Calculated properties

Calculations on Ta substituting for Nb in TiNbAlC (P-3m1) (1 in 8) with r²SCAN yield a lattice constant a of 3.077 Å, a lattice parameter c of 13.86 Å, a doped-site bond distance d_avg, averaged over the 3 nearest neighbours of 2.164 Å and a relative variation of the volume per atom of -0.120 %.